Calculated properties

Task: estimate the DD-PBE0 on HSE06 geometries result for the Hf–Zn complex (Hf_Ga–Zn_Ga) in β-Ga2O3 (C2/m) (charge +1, spin 1/2, on the Ga site with 4 O at a mean 1.84 Å and the Ga site with 6 O at a mean 2.00 Å, about C1 symmetry, nucleus: Ga with 6 O at 1.92 to 2.06 Å, 2.02 Å from the atom with the most spin) (remark: the isotropic part lacks core polarization).
Answer: Fermi contact term for ⁶⁹Ga -48.4 MHz and anisotropic part (A∥ − a_iso)/2 of the ⁶⁹Ga hyperfine interaction -0.14 MHz

Q: What does DFT-PBEsol give for the band of the umbrella of CH3 bonded to Si (3 modes per cell) at the reacting site after the step SiMe3(NMe2) → SiMe3* + NMe2* on Au(111) with no preadsorbed species (cell area 1.2 nm²) (remark: such values missed their lab check in r2SCAN+rVV10; the real surface's full reconstruction is left out; the product may have lower forms)?
A: The intensity-weighted mean harmonic frequency is 1195 cm^-1.